| Formula | Space group | Functional | Heat of formation [eV per atom] |
|---|---|---|---|
| cubic Cs<sub>2</sub>TlMnF<sub>6</sub> | #225 | GGA-PBE | -2.51 |
| orthorhombic HfTa<sub>7</sub>N<sub>8</sub> | #65 | PET-OMAD-S (machine-learned potential) | -1.19 |
| K2PbBr6 | P4/mnc | r²SCAN | -1.34 |
| trigonal GeTi<sub>2</sub>C<sub>2</sub>Sn | #156 | GGA-PBE | 0.20 |